Relaxed structures from a DFT study of the reaction SiH2Cl* → SiH2* + Cl* (decomposition of an adsorbed fragment; the group's Cl moves to a surface Si atom that is three or more bonds from its site, and its Si atom bonds to a surface Si atom that is two bonds from its site) at the two atoms of one dimer (Si-SiH2Cl and Si-Cl) on otherwise clean Si0.5Ge0.5(001)-2×1, strained to the lattice of Si (−2.0%)

They can include metastable forms and reference structures, such as a clean host or a free molecule. Learned potentials proposed many of the starting structures, and made any amorphous part.

A slab (Cl2Ge55H34Si58), relaxed in r2SCAN+rVV10 with the first 64 atoms held:
149
Lattice="15.3748 0 0 0 15.3748 0 0 0 25" pbc="T T F"
H 1.922 0.803 6.033
H 5.766 0.766 6
H 9.609 0.803 6.033
H 13.453 0.766 6
H 1.922 3.04 6.033
H 9.609 3.04 6.033
H 5.766 3.078 6
H 13.453 3.078 6
H 1.922 4.647 6.033
H 5.766 4.647 6.033
H 9.609 4.61 6
H 13.453 4.61 6
H 1.922 6.884 6.033
H 5.766 6.884 6.033
H 9.609 6.922 6
H 13.453 6.922 6
H 1.922 8.453 6
H 5.766 8.453 6
H 9.609 8.453 6
H 13.453 8.491 6.033
H 13.453 10.728 6.033
H 1.922 10.765 6
H 5.766 10.765 6
H 9.609 10.765 6
H 1.922 12.335 6.033
H 5.766 12.335 6.033
H 9.609 12.297 6
H 13.453 12.335 6.033
H 1.922 14.571 6.033
H 5.766 14.571 6.033
H 9.609 14.609 6
H 13.453 14.571 6.033
Si 1.922 1.922 7.018
Ge 5.766 1.922 7.018
Si 9.609 1.922 7.018
Ge 13.453 1.922 7.018
Si 1.922 5.766 7.018
Si 5.766 5.766 7.018
Ge 9.609 5.766 7.018
Ge 13.453 5.766 7.018
Ge 1.922 9.609 7.018
Ge 5.766 9.609 7.018
Ge 9.609 9.609 7.018
Si 13.453 9.609 7.018
Si 1.922 13.453 7.018
Si 5.766 13.453 7.018
Ge 9.609 13.453 7.018
Si 13.453 13.453 7.018
Si 0 1.922 8.424
Ge 3.844 1.922 8.424
Si 7.687 1.922 8.424
Ge 11.531 1.922 8.424
Ge 0 5.766 8.424
Si 3.844 5.766 8.424
Ge 7.687 5.766 8.424
Ge 11.531 5.766 8.424
Ge 0 9.609 8.424
Si 3.844 9.609 8.424
Si 7.687 9.609 8.424
Si 11.531 9.609 8.424
Ge 0 13.453 8.424
Ge 3.844 13.453 8.424
Si 7.687 13.453 8.424
Si 11.531 13.453 8.424
Si 7.668 -0.001 9.797
Si 15.314 0.029 9.816
Ge 7.675 3.818 9.837
Si 11.594 3.849 9.838
Ge 15.324 3.816 9.845
Si 3.891 3.868 9.79
Ge 3.823 7.685 9.815
Ge 7.665 7.714 9.843
Ge 11.556 7.711 9.834
Si 15.347 7.685 9.825
Ge 3.877 11.507 9.83
Si 7.703 11.529 9.769
Si 11.571 11.538 9.771
Si 15.37 11.534 9.815
Ge 11.536 15.341 9.87
Ge 3.834 15.371 9.878
Si 1.846 0.025 11.149
Ge 1.973 3.811 11.143
Si 1.87 7.713 11.146
Si 1.91 11.511 11.119
Si 9.636 11.543 11.066
Ge 9.656 3.812 11.188
Si 9.614 7.714 11.152
Si 9.549 15.337 11.178
Si 13.46 0.005 11.305
Ge 5.748 3.837 11.318
Si 13.437 3.832 11.316
Ge 5.731 7.696 11.327
Ge 13.48 7.712 11.324
Ge 5.834 11.541 11.282
Ge 13.475 11.549 11.272
Ge 5.791 15.361 11.328
Si 9.697 9.646 12.4
Si 1.919 1.894 12.522
Si 9.595 1.865 12.534
Ge 1.909 5.783 12.538
Si 1.913 9.628 12.468
Ge 1.903 13.444 12.499
Si 9.572 13.397 12.486
Ge 9.64 5.809 12.551
Si 13.433 1.922 12.692
Si 13.491 9.643 12.738
Si 13.484 13.481 12.712
Ge 5.718 1.916 12.821
Ge 13.473 5.746 12.794
Ge 5.732 5.768 12.81
Ge 5.738 9.631 12.783
Ge 5.801 13.43 12.834
Si 7.879 9.64 13.848
Ge 0.039 1.874 14.039
Si 0.105 9.556 13.994
Si 3.681 9.708 14.039
Ge 11.47 9.72 14.013
Ge 11.461 13.29 13.992
Ge 7.784 1.76 14.132
Si 3.681 1.995 14.082
Ge 11.466 2.048 14.075
Si 0.086 5.919 14.127
Si 3.743 13.274 14.083
Si 7.847 13.489 14.115
Si 0.039 13.576 14.074
Ge 3.747 5.633 14.223
Ge 11.449 5.711 14.173
Ge 7.759 5.835 14.168
Si 2.798 7.701 14.815
Si 0.946 11.574 14.783
Si 0.948 3.899 14.852
Ge 2.851 15.307 14.887
Ge 10.551 15.338 14.873
Ge 8.776 3.799 15.015
Si 8.682 11.488 15.009
Si 10.892 7.765 15.242
Si 8.497 7.858 15.226
Si 0.574 7.778 15.516
Si 8.271 15.279 15.62
Ge 0.469 0.004 15.69
Si 11.073 3.839 15.667
Ge 3.22 11.488 15.669
Ge 11.056 11.513 15.716
Ge 3.208 3.739 15.756
Cl 11.546 7.873 17.217
H 6.015 8.404 17.208
Si 7.479 8.639 17.178
Cl 7.571 10.805 17.161
H 8.076 8.331 18.494

A slab (Cl2Ge55H34Si58), relaxed in r2SCAN+rVV10 with the first 64 atoms held:
149
Lattice="15.3748 0 0 0 15.3748 0 0 0 25" pbc="T T F"
H 1.922 0.803 6.033
H 5.766 0.766 6
H 9.609 0.803 6.033
H 13.453 0.766 6
H 1.922 3.04 6.033
H 9.609 3.04 6.033
H 5.766 3.078 6
H 13.453 3.078 6
H 1.922 4.647 6.033
H 5.766 4.647 6.033
H 9.609 4.61 6
H 13.453 4.61 6
H 1.922 6.884 6.033
H 5.766 6.884 6.033
H 9.609 6.922 6
H 13.453 6.922 6
H 1.922 8.453 6
H 5.766 8.453 6
H 9.609 8.453 6
H 13.453 8.491 6.033
H 13.453 10.728 6.033
H 1.922 10.765 6
H 5.766 10.765 6
H 9.609 10.765 6
H 1.922 12.335 6.033
H 5.766 12.335 6.033
H 9.609 12.297 6
H 13.453 12.335 6.033
H 1.922 14.571 6.033
H 5.766 14.571 6.033
H 9.609 14.609 6
H 13.453 14.571 6.033
Si 1.922 1.922 7.018
Ge 5.766 1.922 7.018
Si 9.609 1.922 7.018
Ge 13.453 1.922 7.018
Si 1.922 5.766 7.018
Si 5.766 5.766 7.018
Ge 9.609 5.766 7.018
Ge 13.453 5.766 7.018
Ge 1.922 9.609 7.018
Ge 5.766 9.609 7.018
Ge 9.609 9.609 7.018
Si 13.453 9.609 7.018
Si 1.922 13.453 7.018
Si 5.766 13.453 7.018
Ge 9.609 13.453 7.018
Si 13.453 13.453 7.018
Si 0 1.922 8.424
Ge 3.844 1.922 8.424
Si 7.687 1.922 8.424
Ge 11.531 1.922 8.424
Ge 0 5.766 8.424
Si 3.844 5.766 8.424
Ge 7.687 5.766 8.424
Ge 11.531 5.766 8.424
Ge 0 9.609 8.424
Si 3.844 9.609 8.424
Si 7.687 9.609 8.424
Si 11.531 9.609 8.424
Ge 0 13.453 8.424
Ge 3.844 13.453 8.424
Si 7.687 13.453 8.424
Si 11.531 13.453 8.424
Si 7.665 0 9.791
Si 15.319 0.029 9.815
Ge 7.676 3.816 9.835
Si 11.604 3.846 9.831
Ge 15.332 3.815 9.843
Si 3.892 3.867 9.788
Ge 3.823 7.688 9.819
Ge 7.658 7.715 9.844
Ge 11.545 7.719 9.843
Si 15.345 7.686 9.825
Ge 3.877 11.504 9.834
Si 7.701 11.527 9.772
Si 11.563 11.532 9.779
Si 15.368 11.533 9.815
Ge 11.546 15.343 9.863
Ge 3.832 15.373 9.873
Si 1.849 0.026 11.149
Ge 1.977 3.813 11.144
Si 1.867 7.714 11.146
Si 1.907 11.51 11.12
Si 9.626 11.525 11.084
Ge 9.667 3.808 11.17
Si 9.597 7.728 11.166
Si 9.555 15.35 11.156
Si 13.467 0.007 11.303
Ge 5.747 3.838 11.314
Si 13.447 3.831 11.31
Ge 5.731 7.7 11.336
Ge 13.477 7.714 11.325
Ge 5.837 11.526 11.29
Ge 13.473 11.546 11.274
Ge 5.788 15.365 11.319
Si 1.925 1.895 12.522
Si 9.601 1.867 12.525
Ge 1.919 5.783 12.539
Ge 9.662 5.798 12.524
Si 1.907 9.628 12.469
Si 9.645 9.645 12.463
Ge 1.908 13.445 12.496
Si 9.592 13.412 12.458
Si 13.445 1.923 12.689
Si 13.49 9.643 12.745
Si 13.5 13.482 12.708
Ge 5.718 1.917 12.816
Ge 13.491 5.743 12.786
Ge 5.737 5.764 12.807
Ge 5.743 9.626 12.814
Ge 5.791 13.432 12.815
Ge 0.047 1.874 14.04
Si 0.104 9.549 14.004
Si 7.833 9.621 13.997
Si 3.671 9.703 14.039
Ge 11.463 9.695 14.024
Ge 11.47 13.319 13.982
Ge 7.788 1.767 14.121
Si 3.685 1.996 14.085
Ge 11.476 2.06 14.064
Ge 7.786 5.83 14.12
Si 0.097 5.92 14.128
Si 3.744 13.272 14.085
Si 7.843 13.534 14.071
Si 0.049 13.574 14.074
Ge 3.754 5.637 14.224
Ge 11.467 5.704 14.15
Si 2.798 7.699 14.826
Si 0.953 11.568 14.781
Si 8.783 11.566 14.833
Si 0.958 3.9 14.851
Ge 2.856 15.307 14.888
Ge 10.553 15.36 14.871
Ge 8.784 3.803 14.992
Si 10.896 7.734 15.247
Si 8.505 7.782 15.285
Si 0.571 7.773 15.532
Si 8.267 15.29 15.613
Ge 0.475 0.003 15.692
Si 11.081 3.845 15.658
Ge 3.224 11.482 15.671
Ge 11.058 11.529 15.694
Ge 3.216 3.743 15.758
Cl 11.578 7.823 17.215
Cl 5.55 8.29 17.184
Si 7.592 7.979 17.416
H 8.13 9.164 18.127
H 7.762 6.763 18.246

A slab (Cl2Ge55H34Si58), relaxed in r2SCAN+rVV10 with the first 64 atoms held:
149
Lattice="15.3748 0 0 0 15.3748 0 0 0 25" pbc="T T F"
H 1.922 0.803 6.033
H 5.766 0.766 6
H 9.609 0.803 6.033
H 13.453 0.766 6
H 1.922 3.04 6.033
H 9.609 3.04 6.033
H 5.766 3.078 6
H 13.453 3.078 6
H 1.922 4.647 6.033
H 5.766 4.647 6.033
H 9.609 4.61 6
H 13.453 4.61 6
H 1.922 6.884 6.033
H 5.766 6.884 6.033
H 9.609 6.922 6
H 13.453 6.922 6
H 1.922 8.453 6
H 5.766 8.453 6
H 9.609 8.453 6
H 13.453 8.491 6.033
H 13.453 10.728 6.033
H 1.922 10.765 6
H 5.766 10.765 6
H 9.609 10.765 6
H 1.922 12.335 6.033
H 5.766 12.335 6.033
H 9.609 12.297 6
H 13.453 12.335 6.033
H 1.922 14.571 6.033
H 5.766 14.571 6.033
H 9.609 14.609 6
H 13.453 14.571 6.033
Si 1.922 1.922 7.018
Ge 5.766 1.922 7.018
Si 9.609 1.922 7.018
Ge 13.453 1.922 7.018
Si 1.922 5.766 7.018
Si 5.766 5.766 7.018
Ge 9.609 5.766 7.018
Ge 13.453 5.766 7.018
Ge 1.922 9.609 7.018
Ge 5.766 9.609 7.018
Ge 9.609 9.609 7.018
Si 13.453 9.609 7.018
Si 1.922 13.453 7.018
Si 5.766 13.453 7.018
Ge 9.609 13.453 7.018
Si 13.453 13.453 7.018
Si 0 1.922 8.424
Ge 3.844 1.922 8.424
Si 7.687 1.922 8.424
Ge 11.531 1.922 8.424
Ge 0 5.766 8.424
Si 3.844 5.766 8.424
Ge 7.687 5.766 8.424
Ge 11.531 5.766 8.424
Ge 0 9.609 8.424
Si 3.844 9.609 8.424
Si 7.687 9.609 8.424
Si 11.531 9.609 8.424
Ge 0 13.453 8.424
Ge 3.844 13.453 8.424
Si 7.687 13.453 8.424
Si 11.531 13.453 8.424
Si 7.666 0.001 9.792
Si 15.317 0.029 9.815
Ge 7.677 3.816 9.835
Si 11.607 3.844 9.829
Ge 15.333 3.815 9.844
Si 3.893 3.867 9.786
Ge 3.824 7.688 9.818
Ge 7.66 7.714 9.844
Ge 11.546 7.721 9.841
Si 15.344 7.686 9.825
Ge 3.877 11.504 9.834
Si 7.701 11.527 9.772
Si 11.56 11.531 9.78
Si 15.366 11.533 9.815
Ge 3.833 -0.001 9.875
Ge 11.543 15.343 9.865
Si 1.848 0.026 11.148
Ge 1.98 3.813 11.145
Si 1.868 7.713 11.146
Si 1.906 11.51 11.119
Si 9.623 11.524 11.089
Ge 9.67 3.801 11.165
Si 9.6 7.728 11.165
Si 9.553 15.354 11.162
Si 13.465 0.008 11.303
Ge 5.747 3.835 11.311
Si 13.447 3.83 11.31
Ge 5.731 7.699 11.335
Ge 13.476 7.713 11.325
Ge 5.837 11.529 11.29
Ge 13.47 11.545 11.275
Ge 5.789 15.368 11.321
Si 1.924 1.894 12.523
Si 9.598 1.871 12.535
Ge 1.92 5.784 12.542
Ge 9.676 5.792 12.509
Si 1.902 9.627 12.468
Si 9.64 9.641 12.469
Ge 1.906 13.444 12.495
Si 9.592 13.412 12.46
Si 13.439 1.924 12.69
Si 13.483 9.643 12.745
Si 13.497 13.482 12.708
Ge 5.723 1.919 12.821
Ge 13.487 5.742 12.786
Ge 5.74 5.761 12.8
Ge 5.743 9.627 12.811
Ge 5.793 13.434 12.816
Ge 0.043 1.874 14.038
Si 0.099 9.551 14.002
Si 7.827 9.628 14.009
Si 3.67 9.705 14.036
Ge 11.457 9.691 14.027
Ge 11.469 13.323 13.986
Ge 7.789 1.782 14.137
Si 3.687 1.996 14.083
Ge 11.475 2.072 14.071
Ge 7.801 5.828 14.086
Si 0.093 5.917 14.126
Si 3.743 13.274 14.081
Si 7.843 13.542 14.075
Si 0.046 13.575 14.074
Ge 3.762 5.633 14.228
Ge 11.466 5.696 14.152
Si 2.798 7.696 14.817
Si 0.946 11.569 14.783
Si 8.785 11.575 14.835
Si 0.956 3.898 14.85
Ge 2.853 15.309 14.884
Ge 10.557 15.368 14.872
Ge 8.78 3.822 15.02
Si 10.887 7.727 15.246
Si 8.493 7.773 15.277
Si 0.573 7.772 15.523
Si 8.272 15.297 15.616
Ge 0.473 0.004 15.691
Si 11.09 3.849 15.679
Ge 3.219 11.487 15.667
Ge 11.058 11.53 15.695
Ge 3.214 3.738 15.759
Cl 11.582 7.819 17.205
Si 7.606 7.626 17.427
H 6.129 7.767 17.413
Cl 8.047 5.724 18.116
H 8.19 8.603 18.375

A slab (Cl2Ge55H36Si58), relaxed in r2SCAN+rVV10 with the first 64 atoms held:
151
Lattice="15.3748 0 0 0 15.3748 0 0 0 25" pbc="T T F"
H 1.922 0.803 6.033
H 5.766 0.766 6
H 9.609 0.803 6.033
H 13.453 0.766 6
H 1.922 3.04 6.033
H 9.609 3.04 6.033
H 5.766 3.078 6
H 13.453 3.078 6
H 1.922 4.647 6.033
H 5.766 4.647 6.033
H 9.609 4.61 6
H 13.453 4.61 6
H 1.922 6.884 6.033
H 5.766 6.884 6.033
H 9.609 6.921 6
H 13.453 6.921 6
H 1.922 8.453 6
H 5.766 8.453 6
H 9.609 8.453 6
H 13.453 8.491 6.033
H 13.453 10.728 6.033
H 1.922 10.765 6
H 5.766 10.765 6
H 9.609 10.765 6
H 1.922 12.335 6.033
H 5.766 12.335 6.033
H 9.609 12.297 6
H 13.453 12.335 6.033
H 1.922 14.571 6.033
H 5.766 14.571 6.033
H 9.609 14.609 6
H 13.453 14.571 6.033
Si 1.922 1.922 7.018
Ge 5.766 1.922 7.018
Si 9.609 1.922 7.018
Ge 13.453 1.922 7.018
Si 1.922 5.766 7.018
Si 5.766 5.766 7.018
Ge 9.609 5.766 7.018
Ge 13.453 5.766 7.018
Ge 1.922 9.609 7.018
Ge 5.766 9.609 7.018
Ge 9.609 9.609 7.018
Si 13.453 9.609 7.018
Si 1.922 13.453 7.018
Si 5.766 13.453 7.018
Ge 9.609 13.453 7.018
Si 13.453 13.453 7.018
Si 0 1.922 8.424
Ge 3.844 1.922 8.424
Si 7.687 1.922 8.424
Ge 11.531 1.922 8.424
Ge 0 5.766 8.424
Si 3.844 5.766 8.424
Ge 7.687 5.766 8.424
Ge 11.531 5.766 8.424
Ge 0 9.609 8.424
Si 3.844 9.609 8.424
Si 7.687 9.609 8.424
Si 11.531 9.609 8.424
Ge 0 13.453 8.424
Ge 3.844 13.453 8.424
Si 7.687 13.453 8.424
Si 11.531 13.453 8.424
Si 7.673 0 9.795
Si 15.318 0.028 9.814
Ge 7.649 3.819 9.841
Si 11.555 3.847 9.846
Ge 15.31 3.813 9.847
Si 3.878 3.872 9.799
Si 0.004 7.687 9.807
Ge 3.86 7.682 9.81
Ge 7.68 7.708 9.847
Ge 11.578 7.705 9.819
Ge 3.861 11.506 9.827
Si 7.692 11.532 9.765
Si 11.566 11.547 9.762
Si 15.369 11.535 9.823
Ge 11.54 15.338 9.877
Ge 3.838 15.371 9.886
Si 1.901 7.713 11.121
Si 9.65 7.686 11.136
Si 1.905 11.494 11.14
Si 9.631 11.57 11.051
Si 1.843 0.025 11.155
Ge 1.951 3.813 11.154
Ge 9.613 3.823 11.216
Si 9.547 15.339 11.186
Si 13.472 0.004 11.308
Si 13.407 3.815 11.304
Ge 5.731 3.861 11.336
Ge 5.755 7.673 11.346
Ge 13.514 7.713 11.286
Ge 5.816 11.53 11.268
Ge 13.459 11.574 11.269
Ge 5.806 15.366 11.335
Si 9.707 9.644 12.32
Si 1.914 1.892 12.54
Si 9.583 1.861 12.548
Ge 1.942 5.799 12.506
Si 1.969 9.597 12.477
Ge 1.894 13.441 12.502
Si 9.567 13.405 12.508
Ge 9.55 5.822 12.605
Si 13.427 1.921 12.698
Ge 13.476 5.747 12.743
Si 13.521 9.642 12.686
Si 13.464 13.49 12.74
Ge 5.718 1.923 12.82
Ge 5.753 9.629 12.77
Ge 5.782 13.42 12.82
Ge 5.779 5.768 12.875
Si 7.922 9.624 13.751
Ge 11.49 9.624 13.91
Si 0.12 9.613 13.953
Ge 11.413 13.549 14.017
Ge 0.025 1.845 14.061
Ge 11.452 1.827 14.066
Si 3.686 2.021 14.095
Si 0.096 5.827 14.058
Si 3.71 9.687 14.056
Si 3.733 13.298 14.081
Si 7.801 13.318 14.14
Si 0.034 13.57 14.088
Ge 7.77 2.004 14.163
Ge 3.717 5.702 14.162
Ge 11.484 5.83 14.157
Ge 7.782 5.777 14.313
Si 1.005 11.596 14.792
Si 1 3.843 14.851
Si 10.518 3.829 14.898
Ge 2.858 15.334 14.897
Si 8.722 15.335 14.891
Si 3.133 7.742 15.247
Si 0.73 7.751 15.253
Si 10.778 7.814 15.264
Si 8.389 7.942 15.309
Si 8.452 11.322 15.277
Ge 10.873 11.529 15.258
Ge 3.25 3.802 15.731
Ge 3.269 11.498 15.657
Ge 0.474 15.361 15.703
Ge 11.008 15.352 15.704
Ge 8.287 3.828 15.832
H 0.163 7.792 16.63
H 11.468 11.473 16.672
H 6.171 9.692 16.753
Si 7.659 9.67 16.817
Cl 3.798 7.787 17.221
Cl 11.6 7.954 17.172
H 8.082 9.688 18.244

A slab (Cl2Ge55H34Si58), relaxed in r2SCAN+rVV10 with the first 64 atoms held:
149
Lattice="15.3748 0 0 0 15.3748 0 0 0 25" pbc="T T F"
H 1.922 0.803 6.033
H 5.766 0.766 6
H 9.609 0.803 6.033
H 13.453 0.766 6
H 1.922 3.04 6.033
H 9.609 3.04 6.033
H 5.766 3.078 6
H 13.453 3.078 6
H 1.922 4.647 6.033
H 5.766 4.647 6.033
H 9.609 4.61 6
H 13.453 4.61 6
H 1.922 6.884 6.033
H 5.766 6.884 6.033
H 9.609 6.921 6
H 13.453 6.921 6
H 1.922 8.453 6
H 5.766 8.453 6
H 9.609 8.453 6
H 13.453 8.491 6.033
H 13.453 10.728 6.033
H 1.922 10.765 6
H 5.766 10.765 6
H 9.609 10.765 6
H 1.922 12.335 6.033
H 5.766 12.335 6.033
H 9.609 12.297 6
H 13.453 12.335 6.033
H 1.922 14.571 6.033
H 5.766 14.571 6.033
H 9.609 14.609 6
H 13.453 14.571 6.033
Si 1.922 1.922 7.018
Ge 5.766 1.922 7.018
Si 9.609 1.922 7.018
Ge 13.453 1.922 7.018
Si 1.922 5.766 7.018
Si 5.766 5.766 7.018
Ge 9.609 5.766 7.018
Ge 13.453 5.766 7.018
Ge 1.922 9.609 7.018
Ge 5.766 9.609 7.018
Ge 9.609 9.609 7.018
Si 13.453 9.609 7.018
Si 1.922 13.453 7.018
Si 5.766 13.453 7.018
Ge 9.609 13.453 7.018
Si 13.453 13.453 7.018
Si 0 1.922 8.424
Ge 3.844 1.922 8.424
Si 7.687 1.922 8.424
Ge 11.531 1.922 8.424
Ge 0 5.766 8.424
Si 3.844 5.766 8.424
Ge 7.687 5.766 8.424
Ge 11.531 5.766 8.424
Ge 0 9.609 8.424
Si 3.844 9.609 8.424
Si 7.687 9.609 8.424
Si 11.531 9.609 8.424
Ge 0 13.453 8.424
Ge 3.844 13.453 8.424
Si 7.687 13.453 8.424
Si 11.531 13.453 8.424
Si 7.675 -0.001 9.795
Si 15.32 0.028 9.812
Ge 7.649 3.819 9.84
Si 11.555 3.847 9.845
Ge 15.311 3.813 9.846
Si 3.878 3.872 9.798
Si 0.005 7.686 9.808
Ge 3.852 7.681 9.814
Ge 7.675 7.709 9.846
Ge 11.576 7.706 9.819
Ge 3.862 11.506 9.827
Si 7.694 11.534 9.767
Si 11.566 11.547 9.763
Si 15.371 11.535 9.824
Ge 11.539 15.337 9.877
Ge 3.84 15.371 9.884
Si 1.894 7.713 11.133
Si 9.646 7.685 11.135
Si 1.907 11.494 11.141
Si 9.634 11.571 11.056
Si 1.846 0.025 11.152
Ge 1.952 3.811 11.152
Ge 9.612 3.824 11.213
Si 9.548 15.334 11.189
Si 13.473 0.008 11.304
Si 13.407 3.815 11.302
Ge 5.731 3.86 11.335
Ge 5.749 7.672 11.345
Ge 13.512 7.712 11.283
Ge 5.818 11.531 11.269
Ge 13.459 11.576 11.268
Ge 5.807 15.366 11.334
Si 9.699 9.643 12.32
Si 1.914 1.89 12.537
Si 9.582 1.861 12.543
Ge 1.944 5.795 12.517
Si 1.969 9.599 12.488
Ge 1.897 13.442 12.499
Si 9.565 13.399 12.525
Ge 9.547 5.822 12.604
Si 13.428 1.922 12.696
Ge 13.468 5.748 12.741
Si 13.516 9.642 12.682
Si 13.471 13.494 12.735
Ge 5.717 1.922 12.818
Ge 5.748 9.629 12.767
Ge 5.783 13.423 12.822
Ge 5.778 5.765 12.874
Si 7.913 9.621 13.749
Ge 11.489 9.629 13.909
Si 0.105 9.618 13.96
Ge 11.431 13.568 14.023
Ge 0.027 1.845 14.056
Ge 11.451 1.836 14.058
Si 3.685 2.022 14.093
Si 0.081 5.822 14.065
Si 3.714 9.69 14.062
Si 3.733 13.296 14.08
Si 0.039 13.572 14.082
Ge 7.77 2.001 14.159
Ge 3.723 5.693 14.17
Ge 11.48 5.835 14.157
Si 7.795 13.313 14.151
Ge 7.78 5.777 14.311
Si 1 11.596 14.793
Si 0.993 3.844 14.855
Si 10.516 3.834 14.896
Ge 2.858 15.333 14.893
Si 8.722 15.332 14.89
Si 0.753 7.748 15.201
Si 3.148 7.739 15.245
Si 10.775 7.82 15.263
Si 8.386 7.941 15.308
Si 8.445 11.315 15.277
Ge 10.877 11.539 15.268
Ge 3.246 3.796 15.737
Ge 3.266 11.5 15.661
Ge 0.475 15.362 15.701
Ge 11.009 15.369 15.702
Ge 8.286 3.825 15.83
H 6.158 9.686 16.733
Si 7.646 9.666 16.813
Cl 3.815 7.784 17.217
Cl 11.598 7.96 17.169
H 8.055 9.682 18.244

A slab (Cl2Ge55H34Si58), relaxed in r2SCAN+rVV10 with the first 64 atoms held:
149
Lattice="15.3748 0 0 0 15.3748 0 0 0 25" pbc="T T F"
H 1.922 0.803 6.033
H 5.766 0.766 6
H 9.609 0.803 6.033
H 13.453 0.766 6
H 1.922 3.04 6.033
H 9.609 3.04 6.033
H 5.766 3.078 6
H 13.453 3.078 6
H 1.922 4.647 6.033
H 5.766 4.647 6.033
H 9.609 4.61 6
H 13.453 4.61 6
H 1.922 6.884 6.033
H 5.766 6.884 6.033
H 9.609 6.922 6
H 13.453 6.922 6
H 1.922 8.453 6
H 5.766 8.453 6
H 9.609 8.453 6
H 13.453 8.491 6.033
H 13.453 10.728 6.033
H 1.922 10.765 6
H 5.766 10.765 6
H 9.609 10.765 6
H 1.922 12.335 6.033
H 5.766 12.335 6.033
H 9.609 12.297 6
H 13.453 12.335 6.033
H 1.922 14.571 6.033
H 5.766 14.571 6.033
H 9.609 14.609 6
H 13.453 14.571 6.033
Si 1.922 1.922 7.018
Ge 5.766 1.922 7.018
Si 9.609 1.922 7.018
Ge 13.453 1.922 7.018
Si 1.922 5.766 7.018
Si 5.766 5.766 7.018
Ge 9.609 5.766 7.018
Ge 13.453 5.766 7.018
Ge 1.922 9.609 7.018
Ge 5.766 9.609 7.018
Ge 9.609 9.609 7.018
Si 13.453 9.609 7.018
Si 1.922 13.453 7.018
Si 5.766 13.453 7.018
Ge 9.609 13.453 7.018
Si 13.453 13.453 7.018
Si 0 1.922 8.424
Ge 3.844 1.922 8.424
Si 7.687 1.922 8.424
Ge 11.531 1.922 8.424
Ge 0 5.766 8.424
Si 3.844 5.766 8.424
Ge 7.687 5.766 8.424
Ge 11.531 5.766 8.424
Ge 0 9.609 8.424
Si 3.844 9.609 8.424
Si 7.687 9.609 8.424
Si 11.531 9.609 8.424
Ge 0 13.453 8.424
Ge 3.844 13.453 8.424
Si 7.687 13.453 8.424
Si 11.531 13.453 8.424
Si 7.674 0.003 9.795
Si 15.319 0.029 9.813
Ge 7.659 3.816 9.824
Si 11.609 3.827 9.815
Ge 15.327 3.812 9.847
Si 3.873 3.861 9.773
Ge 3.84 7.697 9.815
Ge 7.673 7.716 9.844
Ge 11.579 7.732 9.818
Si 15.372 7.689 9.814
Ge 3.877 11.499 9.842
Si 7.692 11.526 9.789
Si 11.524 11.525 9.802
Si 15.35 11.534 9.825
Ge 3.842 0.001 9.886
Ge 11.54 15.352 9.874
Ge 1.973 3.813 11.148
Ge 9.662 3.755 11.121
Si 1.887 7.714 11.144
Si 9.644 7.757 11.126
Si 1.898 11.511 11.12
Si 9.592 11.506 11.149
Si 1.847 0.026 11.15
Si 9.548 0.005 11.184
Si 13.471 0.011 11.305
Ge 5.718 3.827 11.284
Si 13.437 3.809 11.31
Ge 5.74 7.727 11.335
Ge 13.507 7.715 11.296
Ge 5.83 11.507 11.319
Ge 13.439 11.55 11.288
Ge 5.81 15.366 11.339
Ge 9.766 5.784 12.355
Si 1.904 1.895 12.527
Ge 1.95 5.788 12.542
Si 1.898 9.626 12.468
Si 9.532 9.595 12.541
Ge 1.897 13.445 12.499
Si 9.571 13.44 12.475
Si 9.559 1.895 12.584
Si 13.406 1.914 12.712
Ge 13.549 5.745 12.74
Ge 5.735 5.761 12.737
Si 13.497 9.627 12.735
Si 13.478 13.488 12.723
Ge 5.707 1.931 12.825
Ge 5.786 13.429 12.829
Ge 5.783 9.614 12.882
Ge 7.892 5.791 13.786
Ge 0.023 1.863 14.047
Ge 11.513 5.771 14.043
Si 0.101 9.535 14.01
Ge 11.462 9.537 14.005
Si 3.669 9.704 14.03
Ge 11.444 13.612 14.015
Ge 11.41 1.852 14.069
Si 3.669 1.995 14.082
Si 0.123 5.91 14.119
Si 3.733 13.268 14.088
Si 7.838 13.327 14.084
Si 0.035 13.572 14.078
Ge 7.725 2.007 14.24
Ge 3.798 5.635 14.229
Si 7.824 9.631 14.202
Si 2.809 7.692 14.812
Si 0.933 11.563 14.784
Si 0.954 3.882 14.853
Ge 10.507 11.562 14.89
Ge 2.848 15.305 14.89
Si 8.731 15.327 14.912
Si 10.888 3.849 15.263
Si 8.392 7.561 15.303
Si 10.777 7.65 15.278
Ge 8.471 4.085 15.429
Si 0.583 7.757 15.532
Si 8.238 11.525 15.601
Ge 11.014 0.005 15.723
Ge 3.203 11.477 15.667
Ge 0.467 15.372 15.697
Ge 3.216 3.741 15.755
H 6.203 5.846 16.836
Si 7.693 5.9 16.893
Cl 11.754 3.823 17.153
Cl 11.555 7.731 17.201
H 8.117 5.937 18.32
